Simulation summary

With r2SCAN+rVV10, we obtain for the niobium cobalt arsenide NbCo2As3 (Pnma) an average volume per atom of 14.7 Å^3/atom.
Calculations on Li4O(O2) (Fddd) with r2SCAN yield a theoretical lowest direct bandgap of 4.10 eV.
Calculations on HgBe3O4 (Cm) with r2SCAN+rVV10 yield a theoretical band-gap energy of 1.77 eV.
With r2SCAN+rVV10, we obtain for the niobium cobalt phosphide NbCoP2 (P-3m1) an average volume per atom of 13.7 Å^3/atom.
With r2SCAN+DMFT at 600 K with a fixed double counting, we obtain for CrTe (P4/nmm) (double counting: fixed, kelvin: 600) a magnetic-ion character at the poorer band edge in DMFT, set to 0 if gapless or if a wide band determines the gap of 0.00 %.
Calculations on CuMgZnInSe4 (I-4) with r2SCAN+rVV10 yield a shear modulus of 22 GPa and a tensile modulus of 59 GPa.
With r2SCAN, we obtain for CoRhSi (Pnma) a net spin moment of 0.46 μB per atom.
With r2SCAN+rVV10, we obtain for the (112) surface of PH4Br (P4/nmm) a γ_surf of 0.39 J m-2.